Calculated properties

1. SiO2 on Si(001) under 1.5% biaxial tension, O atom (bonded to 2 Si at 1.61 to 1.68 Å with an angle of 131°; 3.1 Å from the defect's centre; 1.4 Å into the amorphous SiO2 from the interface) at a Si dangling bond (backed by three Si, a centre of the Pb family) (charge -1; 0.7 Å into the Si from the interface) in a stack: HSE06 ΔSCF (remark: atoms' shifts narrowly missed their lab check; one small model of the interface) core-level O 1s binding-energy shift (relative to the same atom without the defect) -0.72 eV
2. hydroxylated monoclinic ZrO2(-111), with 4.5 bridging OH per nm², O atom (bonded to C, and to Zr of the surface; accepting an H bond from O) of intact adsorbed HCOOH, coverage 0.75 per nm²: HSE06 ΔSCF on r2SCAN+rVV10 geometries (remark: not checked against measurements; at best metastable, as a reacted form is lower; a bond of the surface opens) core-level O 1s binding-energy shift (relative to O bonded to C in gaseous HCOOH) -3.16 eV
3. a-InGaZnO4 (low density, 4.75 g/cc), O atom (neighbours Zn at 1.90 Å (which has 4 O), Zn at 1.91 Å (3 O), In at 2.03 Å (6 O); 2.78 Å from the defect) at interstitial H (charge -1; as H on metal; nearest metals Zn at 1.7 Å, In at 1.9 Å, In at 3.4 Å, Zn at 3.5 Å and Ga at 3.5 Å): HSE06 ΔSCF on r2SCAN geometries (remark: not checked against measurements; a learned potential made the glass; usually not the lowest form at this charge; includes a lasting rearrangement of the glass; without the cell's charged background, about 0.2 eV higher per unit of positive charge) core-level O 1s binding-energy shift (relative to its element's mean in the defect-free film) -1.35 eV
4. amorphous In-Ga-Zn oxide (In:Ga:Zn = 2:1:1), O atom (of a hydroxyl; neighbours Zn at 1.91 Å (which has 4 O), Zn at 2.00 Å (3 O); H at 0.979 Å; 0.98 Å from the defect) at interstitial H (charge -1; as a hydroxyl; nearest metals Zn at 2.5 Å, Zn at 2.6 Å, In at 2.6 Å, In at 2.8 Å and Ga at 2.8 Å): r2SCAN ΔSCF (remark: a learned potential made the glass; metals trap two of the electrons, and in HSE06 such forms are almost never as stable as charge +1; includes a lasting rearrangement of the glass; without the cell's charged background, about 0.2 eV higher per unit of positive charge) core-level O 1s binding-energy shift (relative to its element's mean in the defect-free film) 0.13 eV